DFT results

| formula | space group | system | method | remark | result |
|---|---|---|---|---|---|
| interfacial Ag in the Ir(111)/Ti-TiN(111) coincidence interface (Ti-terminated TiN) | - | one solute atom per 1.02 nm², matched at 16:13 surface cells, rotated by 13.9°, TiN strained by 0.8% and 0.8% | DFT (PBEsol) | not checked against measurements; an idealized interface, with no sites tried inside the TiN | segregation energy at the most stable site, relative to a substitutional site in bulk Ir (negative = favorable segregation) -0.35 eV |
| atomic S on the ferromagnetic Ni(100) surface | - | 1.8 S atoms/nm², most stable site | BEEF-vdW on rescaled rev-vdW-DF2 geometries | the same calculation in rev-vdW-DF2 missed its lab check on pure metals | binding energy of S on the surface with respect to gaseous H2S − H2 (negative when exothermic) -2.49 eV |
| clean GaN(10-10) | - | ordered monolayer of the carboxylic acid C12H24O2 (R-COOH → RCOO* + H*, R = undecyl, H* on a surface anion), 4.06 molecules per nm², 2 per cell | rev-vdW-DF2 | this kind of calculation missed its lab check; such changes were mostly too negative | coating-induced vacuum level shift without band bending -0.84 eV |
| 4H-silicon carbide | - | P(C)-Si(C), 4H polytype, charge +1, Cs symmetry, local vibrational mode: the 3rd highest of 3, mainly a stretch of Si-Si, in a phonon gap | DFT (r2SCAN) | - | fraction of the mode's kinetic energy localized on the defect's Si atom 0.38; modal kinetic energy fraction (one Si at 2.15 Å from the defect Si) 0.31; modal kinetic energy fraction (one Si at 2.14 Å from the defect Si) 0.09; tilt of the defect Si atom's oscillation direction away from the c-axis 45 ° |
| Ta2O5 (amorphous, 4.7 surface OH per nm²) | - | surface O atom (bonded to 2 Ta, and to Al of the adsorbate; 2.5 Å below the adsorbate-free surface's top heavy atom) beside the adsorbed product of the step O-H* + O-AlMe2* → (O)2AlMe* + CH4 (earlier: AlMe3 monomer binds at O-H and loses Me as CH4), coverage 0.79 per nm² | PBEsol ΔSCF on r2SCAN+rVV10 geometries | its lab check passed, but had no case like this; one small patch, and a learned potential made the glass; the surface is metastable, as it has a lower form; the product may have lower forms | E_B(O 1s) (adsorbate-free surface E_vac = 0, calibrated to one experimental line) 536.05 eV; O 1s binding energy shift relative to the substrate peak 0.71 eV |
| theta-Al2O3 | C2/m | Hf on Al's site next to N on O's site, charge -1, spin 1/2, on the Al site with 6 O at a mean 1.93 Å and the O site with 4 Al at a mean 1.93 Å, about Cs symmetry, nucleus: Al with 6 O at 1.80 to 1.97 Å, 3.06 Å from the atom with the most spin, mean of 2 alike | r2SCAN on HSE06 geometries | the isotropic part lacks core polarization | isotropic component of the aluminum-27 hyperfine interaction 63.9 MHz; ²⁷Al anisotropic hyperfine constant b (A∥ = a + 2b) 1.75 MHz |
| amorphous In-Ga-Zn oxide (In:Ga:Zn = 2:3:1) | - | In atom (bonded to 6 O at 2.07 to 2.27 Å), defect-free, quenched sample 3 | DFT (r2SCAN) | such values missed their lab check, which had only other elements; a learned potential made the glass | quadrupole coupling constant C_Q of ¹¹⁵In -78 MHz; asymmetry parameter η of the electric field gradient tensor 0.85 |
| bare cubic TaN(100), distorted | - | N atom (in C2H6N; bonded to 2 C, and to Ta of the surface) of reacted Sn(NMe2)4 (split into C6H18N3Sn (on Ta) and C2H6N (on Ta)), coverage 0.65 per nm² | RPBE ΔSCF on r2SCAN+rVV10 geometries | its lab check passed, but had no case like this; the thin slab distorts; the surface is metastable, as it has a lower form; the slab is probably too thin, so it may be 0.4 eV off; other products may be lower | E_B(N 1s) (E_F = 0, calibrated to one experimental line) 398.25 eV; N 1s binding energy shift relative to the substrate peak -0.20 eV |
| dissociation of adsorbed Ti(CH3CH(CH3)O)4 into Ti(CH3CH(CH3)O)3* plus CH3CH(CH3)O* on C54-structured TiSi2(111), Si-terminated, preloaded with 7.7 Cl per square nanometre | - | 1.82 nm² cell | harmonic transition-state theory on optB88-vdW//rev-vdW-DF2 | the same calculation in rev-vdW-DF2 missed its lab check on clean surfaces' barriers; the surface itself rearranges; an adsorbed state may be short-lived; the layer rearranges into a higher form than its reference, and a lower one may exist; may include a further rebuilding of the surface; may be too fast, as any rise to the separated fragments isn't counted | log10(k_f/s⁻¹) at 200 °C -1.8; log10(k_f/s⁻¹) at 300 °C -0.2; log10(k_f/s⁻¹) at 400 °C 0.9 |
| O vacancy near the interface of nitrided SiO2 on 4H-SiC(11-20) | - | 5.3 Å into the amorphous SiO2 from interface 1, at a site bonded to 2 Si | hybrid DFT (HSE06) | one site in one model | net spin moment, q = 0 0.00 Bohr magnetons; d_min(Si–Si) across the vacancy, q = 0 2.47 Å |
| ruthenium monosilicide | No. 221 | Cd(Ru) | optB86b-vdW on r2SCAN geometries | not checked against measurements; may not be converged with the cell's size | heat of solution of cadmium (references: bulk Cd and bulk Ru) 4.58 eV |
| amorphous In-Ga oxide (In:Ga = 1:2) | - | O atom (bonded to 4 In at 2.10 to 2.29 Å), defect-free, quenched sample 5 | HSE06 on r2SCAN geometries | such values missed their lab check; a learned potential made the glass | C_Q(¹⁷O) -3.21 MHz |